Simulation summary

Tl(PF6)Ar2 (space group Fm-3m), gap: HSE06
functional: the Bethe-Salpeter equation (on r²SCAN's bands)
binding energy of the lowest singlet exciton by the Bethe-Salpeter equation: 2.162 eV
height of the lowest singlet exciton above the lowest triplet: 2104.3 meV

LiPdHg2Bi2 (space group P4222)
functional: DFT-PBE
density: 11.25 g/cm³
energy above competing phases: 45 meV/atom
cohesive energy: 1.99 eV/atom
states at Fermi level: 0.36 per eV per atom

Na2RuIrO6 (space group C2/m)
functional: r²SCAN+rVV10
volume: 10.9 Å³ per atom

Sr2CoRhO6 (space group P-1)
functional: r²SCAN+U
density: 5.88 g/cm³
energy above competing phases: -9 meV/atom
states at Fermi level: 0.19 per eV per atom

Mn5Se6 (space group R-3m)
functional: DFT-r2SCAN
magnetic moment: 0.27 μB per atom

LiMn4N5 (space group I4/m)
functional: DFT-r2SCAN
largest atomic moment: 2.95 μB
magnetisation: 0.00 T
size of the spin polarisation at Fermi level: 0.0 %
lead of parallel spins over the best other order: -70 meV per magnetic atom

F11Mn4 (space group P1)
functional: r²SCAN+U
formation energy: -2.77 eV per atom

Au2LaSi2Y (space group P-6m2)
functional: DFT-r2SCAN
shear modulus: 50 GPa
Young's modulus: 128 GPa